compound	symmetry	case	theory	remark	zero phonon line (electron capture at charge -1) [eV]	relaxation energy (electron capture at charge -1) [eV]	mean phonon energy (electron capture at charge -1) [meV]	lower bound on the Huang Rhys factor (electron capture at charge -1)	classical barrier to nonradiative capture (electron capture at charge -1) [eV]	emission peak if radiative (electron capture at charge -1) [eV]
Al7BN8	#8	K dopant on a B site (KB), chemically ordered alloy	HSE06 hybrid DFT	not converged with the cell's size	3.64	0.90	80	11.3	2.08	2.74